First-principles data

Crystal & System & Theory & Ru displacement from the ideal lattice site [Å] \\
\hline
wurtzite ZnO & Ru$_{\mathrm{Zn}}$, net charge +2 e & r2SCAN & 0.33 \\